Computed values

* monoclinic ZrNbNiP (P2_1/m): r2SCAN interband contribution to ε2 at 0.5 eV 50, interband contribution to ε2 at 0.75 eV 37, interband contribution to ε2 at 1 eV 31, interband contribution to ε2 at 1.25 eV 27, interband contribution to ε2 at 1.5 eV 22, interband contribution to ε2 at 2 eV 19